DFT results

With SevenNet-0 (machine-learned potential), we obtain for FeAg2GeSe4 (Pmn21) (remark: not the ground state) a formation energy from the elements of -0.20 eV atom⁻¹. Experimentally, FeAg2GeSe4 (phase not stated) has a formation enthalpy of -228.7 kJ/mol (298 K, first of two phase regions, EMF of galvanic cells). With r2SCAN, we obtain for Ru2Co2Cu (I4mm) a mean density of states in a window of roughly ±0.2 eV centred on EF of 0.970 states/eV per atom, a spin polarisation near the Fermi level of -17.30 % and a largest atomic spin magnetic moment of 1.937 Bohr magnetons. Calculations on Pt2MoSe6 (C2/m) with r²SCAN+rVV10 yield a formation energy from the elements of -0.40 eV atom⁻¹. Calculations on Pb4S3Se (Amm2) with LDA yield a mh* (harmonic average over directions) of 0.182 m₀.